Zn3LuPAs2 (P-6m2, no. 187) was studied in rev-vdW-DF2, where its mean electron mass equals 0.07 m_e.
Within PBEsol, Zr2BaPbO6 (P4/mmm, no. 123) is found to have a volume of 14.5 Å³/atom.